compound	symmetry	theory	rigidity modulus [GPa]	Young's modulus of elasticity [GPa]
fluorite-type PbO2	-	r2SCAN meta-GGA	32	89
Na2CuSiO4	P42/m	r2SCAN+U	27	74
Mn3FeIr2	Imma	r2SCAN meta-GGA	104	260
C14 Laves phase TiFe2	P63/mmc	r2SCAN meta-GGA	87	218